With r2SCAN meta-GGA, we obtain for an O atom (bonded to 1 In and 3 Zn; 2.73 Å from the defect) at an O vacancy holding one H (charge -1; as H on metal; the missing O was bonded to 1 In and 3 Zn; nearest metals Zn at 1.7 Å, Zn at 1.9 Å, Zn at 2.0 Å, In at 2.4 Å and Zn at 3.6 Å) in amorphous indium gallium zinc oxide with an atomic ratio of In:Ga:Zn = 1:1:4 (remark: not checked against measurements; a learned potential made the glass; it may ionize in a larger cell; metals trap two of the electrons, and in HSE06 such forms are almost never as stable as charge +1; includes a lasting rearrangement of the glass; without the cell's charged background, about 0.2 eV higher per unit of positive charge; with the core hole its sign may differ) an initial-state chemical shift of the O 1s binding energy from its mean in the defect-free film of -0.04 eV and an O 1s binding energy shift in the initial-state approximation, relative to the same atom without the defect of 0.24 eV. With r2SCAN meta-GGA, we obtain for an O atom (neighbours In at 2.04 Å (which has 5 O), In at 2.08 Å (5 O), In at 2.11 Å (5 O); 2.85 Å from the defect) at an O vacancy with one H 3.6 Å away (charge -1; as H on metal; the missing O was bonded to 2 In and 1 Zn; the metals nearest to the vacant site are In at 1.6 Å, In at 2.1 Å, In at 2.2 Å, Zn at 2.6 Å and Zn at 3.1 Å) in amorphous indium gallium zinc oxide with an atomic ratio of In:Ga:Zn = 3:1:1 (remark: not checked against measurements; a learned potential made the glass; it may ionize in a larger cell; metals trap two of the electrons, and in HSE06 such forms are almost never as stable as charge +1; without the cell's charged background, about 0.2 eV higher per unit of positive charge; with the core hole its sign may differ) an initial-state chemical shift of the O 1s binding energy from its mean in the defect-free film of -0.15 eV and an O 1s binding energy shift in the initial-state approximation, relative to the same atom without the defect of -0.35 eV. With r2SCAN meta-GGA, we obtain for an O atom (bonded to 1 Ga and 2 Zn; 3.60 Å from the defect) at an O vacancy (charge +2; the missing O was bonded to 2 Ga and 1 Zn; nearest metals Ga at 3.0 Å, Zn at 3.0 Å, Ga at 3.0 Å, Ga at 3.0 Å and Ga at 3.7 Å) in amorphous Ga-Zn mixed oxide with a molar Ga-to-Zn ratio of 1:1 (remark: not checked against measurements; a learned potential made the glass; includes a lasting rearrangement of the glass; without the cell's charged background, about 0.2 eV higher per unit of positive charge; with the core hole its sign may differ) an initial-state chemical shift of the O 1s binding energy from its mean in the defect-free film of -0.47 eV and an O 1s binding energy shift in the initial-state approximation, relative to the same atom without the defect of -0.17 eV. Calculations on an O atom (neighbours Ga at 1.92 Å (which has 4 O), In at 2.21 Å (5 O), In at 2.32 Å (5 O), In at 2.48 Å (6 O); 3.15 Å from the defect) at an O vacancy holding one H (charge +1; as H on metal; the missing O was bonded to 2 In and 2 Ga; nearest metals Ga at 1.9 Å, In at 2.3 Å, Ga at 2.4 Å, In at 2.5 Å and Ga at 3.4 Å) in amorphous In-Ga mixed oxide with a molar In-to-Ga ratio of 3:1 with r2SCAN meta-GGA (remark: not checked against measurements; a learned potential made the glass; the structure isn't a minimum in HSE06; includes a lasting rearrangement of the glass; without the cell's charged background, about 0.2 eV higher per unit of positive charge; with the core hole its sign may differ) yield an initial-state chemical shift of the O 1s binding energy from its mean in the defect-free film of 1.09 eV and an O 1s binding energy shift in the initial-state approximation, relative to the same atom without the defect of 1.04 eV. Calculations on an O atom (bonded to 1 In, 1 Ga and 2 Zn; to 1 In, 1 Ga and 1 Zn without the defect; 2.16 Å from the defect) at interstitial H (charge -1; as H on metal; nearest metals In at 1.8 Å, Ga at 2.0 Å, Zn at 2.0 Å, Ga at 2.8 Å and Ga at 3.1 Å) in amorphous In-Ga-Zn oxide (In:Ga:Zn = 3:2:1) with r2SCAN meta-GGA (remark: not checked against measurements; a learned potential made the glass; usually not the lowest form at this charge; without the cell's charged background, about 0.2 eV higher per unit of positive charge; with the core hole its sign may differ) yield an initial-state chemical shift of the O 1s binding energy from its mean in the defect-free film of 0.14 eV and an O 1s binding energy shift in the initial-state approximation, relative to the same atom without the defect of 0.32 eV. With r2SCAN meta-GGA, we obtain for an O atom (bonded to 3 Ga; 2.76 Å from the defect) at an O vacancy holding two H (charge +2; as one H on metal and a hydroxyl; the missing O was bonded to 2 Ga and 2 Zn; nearest metals Ga at 1.7 Å, Ga at 2.3 Å, Zn at 2.4 Å, Zn at 2.5 Å and Ga at 3.5 Å) in amorphous Ga-Zn mixed oxide with a molar Ga-to-Zn ratio of 2:1 (remark: not checked against measurements; a learned potential made the glass; without the cell's charged background, about 0.2 eV higher per unit of positive charge; with the core hole its sign may differ) an initial-state chemical shift of the O 1s binding energy from its mean in the defect-free film of 0.95 eV and an O 1s binding energy shift in the initial-state approximation, relative to the same atom without the defect of -0.13 eV. Calculations on an O atom (of a hydroxyl; neighbours In at 2.35 Å (which has 7 O), In at 2.43 Å (5 O), In at 2.46 Å (5 O); H at 0.969 Å; 0.97 Å from the defect) at interstitial H (charge -1; as a hydroxyl; nearest metals In at 2.6 Å, In at 2.7 Å, In at 2.8 Å, In at 2.8 Å and In at 2.9 Å) in amorphous-phase In2O3 with r2SCAN meta-GGA (remark: not checked against measurements; a learned potential made the glass; metals trap two of the electrons, and in HSE06 such forms are almost never as stable as charge +1; includes a lasting rearrangement of the glass; without the cell's charged background, about 0.2 eV higher per unit of positive charge; with the core hole its sign may differ) yield an initial-state chemical shift of the O 1s binding energy from its mean in the defect-free film of 0.40 eV and an O 1s binding energy shift in the initial-state approximation, relative to the same atom without the defect of 0.63 eV. Calculations on an O atom (bonded to 1 In and 3 Ga; to 3 Ga without the defect; 2.98 Å from the defect) at an O vacancy (charge +2; the missing O was bonded to 1 In and 3 Ga; nearest metals Ga at 2.1 Å, Ga at 2.2 Å, Ga at 2.3 Å, In at 2.5 Å and Ga at 3.1 Å) in amorphous indium gallium zinc oxide with an atomic ratio of In:Ga:Zn = 1:4:1 with r2SCAN meta-GGA (remark: not checked against measurements; a learned potential made the glass; includes a lasting rearrangement of the glass; without the cell's charged background, about 0.2 eV higher per unit of positive charge; with the core hole its sign may differ) yield an initial-state chemical shift of the O 1s binding energy from its mean in the defect-free film of 0.72 eV and an O 1s binding energy shift in the initial-state approximation, relative to the same atom without the defect of 0.56 eV. With r2SCAN meta-GGA, we obtain for an O atom (bonded to 2 In and 1 Ga; 2.91 Å from the defect) at an O vacancy (charge +2; the missing O was bonded to 3 In; nearest metals In at 2.3 Å, In at 2.6 Å, Ga at 2.9 Å, In at 3.3 Å and Ga at 3.4 Å) in amorphous In-Ga mixed oxide with a molar In-to-Ga ratio of 2:1 (remark: not checked against measurements; a learned potential made the glass; without the cell's charged background, about 0.2 eV higher per unit of positive charge; with the core hole its sign may differ) an initial-state chemical shift of the O 1s binding energy from its mean in the defect-free film of 0.15 eV and an O 1s binding energy shift in the initial-state approximation, relative to the same atom without the defect of 0.19 eV. With r2SCAN meta-GGA, we obtain for an O atom (neighbours Zn at 1.93 Å (which has 4 O), Zn at 1.97 Å (4 O), Zn at 1.98 Å (3 O), Zn at 2.01 Å (3 O); 1.94 Å from the defect) at an O vacancy with one H 4.2 Å away (charge -1; as H on metal; the missing O was bonded to 1 Ga and 3 Zn; the metals nearest to the vacant site are Zn at 1.4 Å, Zn at 1.4 Å, Zn at 1.6 Å, Zn at 3.4 Å and Zn at 3.4 Å) in amorphous indium gallium zinc oxide with an atomic ratio of In:Ga:Zn = 1:3:6 (remark: not checked against measurements; a learned potential made the glass; metals trap two of the electrons, and in HSE06 such forms are almost never as stable as charge +1; without the cell's charged background, about 0.2 eV higher per unit of positive charge; with the core hole its sign may differ) an initial-state chemical shift of the O 1s binding energy from its mean in the defect-free film of -0.80 eV and an O 1s binding energy shift in the initial-state approximation, relative to the same atom without the defect of -0.90 eV. With r2SCAN meta-GGA, we obtain for an O atom (bonded to 2 In and 2 Ga; to 1 In and 2 Ga without the defect; 3.91 Å from the defect) at an O vacancy holding one H (charge -1; as H on metal; the missing O was bonded to 1 In and 2 Ga; nearest metals Ga at 2.0 Å, Ga at 2.2 Å, In at 2.3 Å, In at 2.8 Å and In at 3.5 Å) in amorphous In-Ga mixed oxide with a molar In-to-Ga ratio of 1:1 (remark: not checked against measurements; a learned potential made the glass; metals trap two of the electrons, and in HSE06 such forms are almost never as stable as charge +1; includes a lasting rearrangement of the glass; without the cell's charged background, about 0.2 eV higher per unit of positive charge; with the core hole its sign may differ) an initial-state chemical shift of the O 1s binding energy from its mean in the defect-free film of -0.20 eV and an O 1s binding energy shift in the initial-state approximation, relative to the same atom without the defect of -0.25 eV. Calculations on an O atom (bonded to 2 Ga and 2 Zn; 3.89 Å from the defect) at an O vacancy holding one H (charge +1; as H on metal; the missing O was bonded to 3 Ga; nearest metals Ga at 1.9 Å, Ga at 2.0 Å, Ga at 2.3 Å, Ga at 3.4 Å and Ga at 3.4 Å) in amorphous Ga-Zn mixed oxide with a molar Ga-to-Zn ratio of 5:1 with r2SCAN meta-GGA (remark: not checked against measurements; a learned potential made the glass; without the cell's charged background, about 0.2 eV higher per unit of positive charge; with the core hole its sign may differ) yield an initial-state chemical shift of the O 1s binding energy from its mean in the defect-free film of 0.76 eV and an O 1s binding energy shift in the initial-state approximation, relative to the same atom without the defect of 0.41 eV. With r2SCAN meta-GGA, we obtain for an O atom (bonded to 3 In and 1 Zn; 2.51 Å from the defect) at an O vacancy holding one H (charge +1; as H on metal; the missing O was bonded to 3 In and 1 Zn; nearest metals Zn at 1.9 Å, In at 2.1 Å, In at 2.2 Å, In at 2.8 Å and Zn at 3.0 Å) in amorphous indium gallium zinc oxide with an atomic ratio of In:Ga:Zn = 5:1:3 (remark: not checked against measurements; a learned potential made the glass; without the cell's charged background, about 0.2 eV higher per unit of positive charge; with the core hole its sign may differ) an initial-state chemical shift of the O 1s binding energy from its mean in the defect-free film of 0.60 eV and an O 1s binding energy shift in the initial-state approximation, relative to the same atom without the defect of 0.13 eV. With r2SCAN meta-GGA, we obtain for an O atom (bonded to 4 Zn; 2.65 Å from the defect) at an O vacancy holding two H (charge +2; as one H on metal and a hydroxyl; the missing O was bonded to 1 In and 3 Zn; nearest metals Zn at 1.7 Å, In at 1.9 Å, Zn at 2.2 Å, Zn at 2.7 Å and In at 3.3 Å) in amorphous In-Zn mixed oxide with a molar In-to-Zn ratio of 1:2 (remark: not checked against measurements; a learned potential made the glass; without the cell's charged background, about 0.2 eV higher per unit of positive charge; with the core hole its sign may differ) an initial-state chemical shift of the O 1s binding energy from its mean in the defect-free film of 0.23 eV and an O 1s binding energy shift in the initial-state approximation, relative to the same atom without the defect of 0.03 eV. With r2SCAN meta-GGA, we obtain for an O atom (bonded to 1 In and 3 Zn; 3.37 Å from the defect) at interstitial H (charge -1; as a hydroxyl; nearest metals In at 2.6 Å, Zn at 2.7 Å, In at 2.7 Å, Zn at 2.9 Å and Zn at 2.9 Å) in amorphous In-Zn mixed oxide with a molar In-to-Zn ratio of 1:3 (remark: not checked against measurements; a learned potential made the glass; it may ionize in a larger cell; metals trap two of the electrons, and in HSE06 such forms are almost never as stable as charge +1; includes a lasting rearrangement of the glass; without the cell's charged background, about 0.2 eV higher per unit of positive charge; with the core hole its sign may differ) an initial-state chemical shift of the O 1s binding energy from its mean in the defect-free film of -0.20 eV and an O 1s binding energy shift in the initial-state approximation, relative to the same atom without the defect of -0.43 eV. Calculations on an O atom (bonded to 4 In; 2.89 Å from the defect) at an O vacancy holding one H (charge +1; as H on metal; the missing O was bonded to 3 In; nearest metals In at 1.9 Å, In at 2.0 Å, In at 2.1 Å, In at 3.6 Å and In at 3.7 Å) in amorphous In-Zn mixed oxide with a molar In-to-Zn ratio of 5:1 with r2SCAN meta-GGA (remark: not checked against measurements; a learned potential made the glass; without the cell's charged background, about 0.2 eV higher per unit of positive charge; with the core hole its sign may differ) yield an initial-state chemical shift of the O 1s binding energy from its mean in the defect-free film of 0.35 eV and an O 1s binding energy shift in the initial-state approximation, relative to the same atom without the defect of 0.22 eV. Calculations on an O atom (bonded to 3 Ga; 3.52 Å from the defect) at interstitial H (charge +1; as a hydroxyl; nearest metals Ga at 2.4 Å, Ga at 2.5 Å, Ga at 2.8 Å, Ga at 3.0 Å and Ga at 3.1 Å) in amorphous-phase Ga2O3 with r2SCAN meta-GGA (remark: not checked against measurements; a learned potential made the glass; includes a lasting rearrangement of the glass; without the cell's charged background, about 0.2 eV higher per unit of positive charge; with the core hole its sign may differ) yield an initial-state chemical shift of the O 1s binding energy from its mean in the defect-free film of 0.36 eV and an O 1s binding energy shift in the initial-state approximation, relative to the same atom without the defect of -0.01 eV. Calculations on an O atom (bonded to 2 In and 2 Zn; to 3 In without the defect; 3.12 Å from the defect) at an O vacancy (charge +2; the missing O was bonded to 2 In and 1 Zn; nearest metals In at 2.4 Å, Zn at 2.6 Å, In at 2.8 Å, In at 3.0 Å and In at 3.1 Å) in amorphous In-Zn mixed oxide with a molar In-to-Zn ratio of 2:1 with r2SCAN meta-GGA (remark: not checked against measurements; a learned potential made the glass; without the cell's charged background, about 0.2 eV higher per unit of positive charge; with the core hole its sign may differ) yield an initial-state chemical shift of the O 1s binding energy from its mean in the defect-free film of -0.22 eV and an O 1s binding energy shift in the initial-state approximation, relative to the same atom without the defect of 0.11 eV. With r2SCAN meta-GGA, we obtain for an O atom (bonded to 1 In and 2 Ga; 3.67 Å from the defect) at an O vacancy holding one H (charge +1; as H on metal; the missing O was bonded to 3 Ga; nearest metals Ga at 2.0 Å, Ga at 2.1 Å, Ga at 2.2 Å, In at 3.5 Å and In at 3.7 Å) in amorphous In-Ga mixed oxide with a molar In-to-Ga ratio of 1:5 (remark: not checked against measurements; a learned potential made the glass; without the cell's charged background, about 0.2 eV higher per unit of positive charge; with the core hole its sign may differ) an initial-state chemical shift of the O 1s binding energy from its mean in the defect-free film of -0.07 eV and an O 1s binding energy shift in the initial-state approximation, relative to the same atom without the defect of -0.02 eV. Calculations on an O atom (bonded to 1 In, 1 Ga and 1 Zn; 3.02 Å from the defect) at an O vacancy holding one H (charge -1; as H on metal; the missing O was bonded to 1 In, 1 Ga and 1 Zn; nearest metals Zn at 1.7 Å, In at 1.9 Å, Ga at 2.3 Å, Ga at 2.6 Å and Ga at 3.1 Å) in amorphous-phase InGaZnO4 with r2SCAN meta-GGA (remark: not checked against measurements; a learned potential made the glass; it may ionize in a larger cell; metals trap two of the electrons, and in HSE06 such forms are almost never as stable as charge +1; without the cell's charged background, about 0.2 eV higher per unit of positive charge; with the core hole its sign may differ) yield an initial-state chemical shift of the O 1s binding energy from its mean in the defect-free film of 0.34 eV and an O 1s binding energy shift in the initial-state approximation, relative to the same atom without the defect of 0.28 eV. With r2SCAN meta-GGA, we obtain for an O atom (bonded to 2 In and 1 Ga; to 3 In and 1 Ga without the defect; 1.82 Å from the defect) at interstitial H (charge +1; as a hydroxyl; nearest metals Zn at 2.4 Å, Ga at 2.4 Å, In at 2.4 Å, Zn at 2.6 Å and In at 2.7 Å) in amorphous indium gallium zinc oxide with an atomic ratio of In:Ga:Zn = 2:1:3 (remark: not checked against measurements; a learned potential made the glass; includes a lasting rearrangement of the glass; without the cell's charged background, about 0.2 eV higher per unit of positive charge; with the core hole its sign may differ) an initial-state chemical shift of the O 1s binding energy from its mean in the defect-free film of -0.22 eV and an O 1s binding energy shift in the initial-state approximation, relative to the same atom without the defect of -0.37 eV. Calculations on an O atom (bonded to 3 In; 2.82 Å from the defect) at an O vacancy (charge 0; the missing O was bonded to 4 In; nearest metals In at 1.5 Å, In at 1.9 Å, In at 2.4 Å, In at 2.6 Å and In at 3.7 Å) in amorphous indium gallium zinc oxide with an atomic ratio of In:Ga:Zn = 10:1:1 with r2SCAN meta-GGA (remark: not checked against measurements; a learned potential made the glass; includes a lasting rearrangement of the glass; with the core hole its sign may differ) yield an initial-state chemical shift of the O 1s binding energy from its mean in the defect-free film of -0.47 eV and an O 1s binding energy shift in the initial-state approximation, relative to the same atom without the defect of 0.20 eV. With r2SCAN meta-GGA, we obtain for an O atom (bonded to 1 In and 2 Ga; 3.11 Å from the defect) at an O vacancy (charge +2; the missing O was bonded to 3 In and 1 Zn; nearest metals Zn at 2.0 Å, In at 2.2 Å, In at 2.6 Å, Zn at 2.8 Å and In at 3.2 Å) in amorphous In-Ga-Zn oxide (In:Ga:Zn = 2:1:2) (remark: not checked against measurements; a learned potential made the glass; without the cell's charged background, about 0.2 eV higher per unit of positive charge; with the core hole its sign may differ) an initial-state chemical shift of the O 1s binding energy from its mean in the defect-free film of 0.29 eV and an O 1s binding energy shift in the initial-state approximation, relative to the same atom without the defect of 0.18 eV. Calculations on an O atom (bonded to 3 Zn; 2.89 Å from the defect) at interstitial H (charge -1; as H on metal; nearest metals Zn at 1.6 Å, Zn at 1.7 Å, Zn at 2.9 Å, Zn at 3.1 Å and Ga at 3.2 Å) in amorphous Ga-Zn oxide (Ga:Zn = 1:2) with r2SCAN meta-GGA (remark: not checked against measurements; a learned potential made the glass; usually not the lowest form at this charge; without the cell's charged background, about 0.2 eV higher per unit of positive charge; with the core hole its sign may differ) yield an initial-state chemical shift of the O 1s binding energy from its mean in the defect-free film of -0.81 eV and an O 1s binding energy shift in the initial-state approximation, relative to the same atom without the defect of -0.22 eV. Calculations on an O atom (bonded to 1 In, 2 Ga and 1 Zn; 3.80 Å from the defect) at interstitial H (charge -1; as a hydroxyl; nearest metals Ga at 2.5 Å, In at 2.7 Å, Ga at 2.9 Å, In at 2.9 Å and Ga at 3.1 Å) in amorphous In-Ga-Zn oxide (In:Ga:Zn = 2:3:1) with r2SCAN meta-GGA (remark: not checked against measurements; a learned potential made the glass; metals trap two of the electrons, and in HSE06 such forms are almost never as stable as charge +1; without the cell's charged background, about 0.2 eV higher per unit of positive charge; with the core hole its sign may differ) yield an initial-state chemical shift of the O 1s binding energy from its mean in the defect-free film of 0.27 eV and an O 1s binding energy shift in the initial-state approximation, relative to the same atom without the defect of -0.07 eV. Calculations on an O atom (bonded to 2 In and 1 Ga; 3.78 Å from the defect) at an O vacancy (charge +2; the missing O was bonded to 2 In and 1 Ga; nearest metals In at 2.2 Å, In at 2.3 Å, Ga at 2.8 Å, Ga at 3.3 Å and Ga at 3.5 Å) in amorphous In-Ga mixed oxide with a molar In-to-Ga ratio of 1:2 with r2SCAN meta-GGA (remark: not checked against measurements; a learned potential made the glass; includes a lasting rearrangement of the glass; without the cell's charged background, about 0.2 eV higher per unit of positive charge; with the core hole its sign may differ) yield an initial-state chemical shift of the O 1s binding energy from its mean in the defect-free film of -0.57 eV and an O 1s binding energy shift in the initial-state approximation, relative to the same atom without the defect of 0.06 eV. With r2SCAN meta-GGA, we obtain for an O atom (bonded to 1 Ga and 3 Zn; 4.00 Å from the defect) at interstitial H (charge -1; as H on metal; nearest metals Zn at 1.7 Å, Zn at 1.7 Å, Zn at 2.2 Å, Zn at 2.8 Å and Zn at 3.4 Å) in amorphous Ga-Zn mixed oxide with a molar Ga-to-Zn ratio of 1:5 (remark: not checked against measurements; a learned potential made the glass; usually not the lowest form at this charge; without the cell's charged background, about 0.2 eV higher per unit of positive charge; with the core hole its sign may differ) an initial-state chemical shift of the O 1s binding energy from its mean in the defect-free film of 0.37 eV and an O 1s binding energy shift in the initial-state approximation, relative to the same atom without the defect of 0.03 eV. Calculations on an O atom (bonded to 2 Ga and 1 Zn; 3.40 Å from the defect) at an O vacancy (charge +2; the missing O was bonded to 2 In and 1 Ga; nearest metals Ga at 2.4 Å, In at 2.4 Å, In at 2.4 Å, Zn at 3.0 Å and In at 3.6 Å) in amorphous indium gallium zinc oxide with an atomic ratio of In:Ga:Zn = 1:2:1 with r2SCAN meta-GGA (remark: not checked against measurements; a learned potential made the glass; without the cell's charged background, about 0.2 eV higher per unit of positive charge; with the core hole its sign may differ) yield an initial-state chemical shift of the O 1s binding energy from its mean in the defect-free film of 0.31 eV and an O 1s binding energy shift in the initial-state approximation, relative to the same atom without the defect of 0.09 eV. Calculations on an O atom (bonded to 2 In and 2 Zn; 2.58 Å from the defect) at interstitial H (charge -1; as H on metal; nearest metals Zn at 1.6 Å, Zn at 1.9 Å, In at 2.0 Å, Zn at 2.2 Å and In at 3.4 Å) in amorphous In-Ga-Zn oxide (In:Ga:Zn = 5:1:6) with r2SCAN meta-GGA (remark: not checked against measurements; a learned potential made the glass; usually not the lowest form at this charge; without the cell's charged background, about 0.2 eV higher per unit of positive charge; with the core hole its sign may differ) yield an initial-state chemical shift of the O 1s binding energy from its mean in the defect-free film of -0.51 eV and an O 1s binding energy shift in the initial-state approximation, relative to the same atom without the defect of -0.05 eV. With r2SCAN meta-GGA, we obtain for an O atom (bonded to 4 In; 3.96 Å from the defect) at an O vacancy (charge +2; the missing O was bonded to 2 In and 2 Zn; nearest metals Zn at 1.8 Å, In at 2.3 Å, In at 2.3 Å, Zn at 2.8 Å and Ga at 3.3 Å) in amorphous In-Ga-Zn oxide (In:Ga:Zn = 1:1:2) (remark: not checked against measurements; a learned potential made the glass; without the cell's charged background, about 0.2 eV higher per unit of positive charge; with the core hole its sign may differ) an initial-state chemical shift of the O 1s binding energy from its mean in the defect-free film of -0.03 eV and an O 1s binding energy shift in the initial-state approximation, relative to the same atom without the defect of -0.16 eV. With r2SCAN meta-GGA, we obtain for an O atom (bonded to 2 In and 1 Ga; 3.69 Å from the defect) at interstitial H (charge -1; as a hydroxyl; nearest metals Zn at 2.5 Å, In at 2.5 Å, In at 2.7 Å, In at 2.8 Å and In at 3.0 Å) in amorphous indium gallium zinc oxide with an atomic ratio of In:Ga:Zn = 4:1:1 (remark: not checked against measurements; a learned potential made the glass; metals trap two of the electrons, and in HSE06 such forms are almost never as stable as charge +1; includes a lasting rearrangement of the glass; without the cell's charged background, about 0.2 eV higher per unit of positive charge; with the core hole its sign may differ) an initial-state chemical shift of the O 1s binding energy from its mean in the defect-free film of 0.16 eV and an O 1s binding energy shift in the initial-state approximation, relative to the same atom without the defect of 0.08 eV.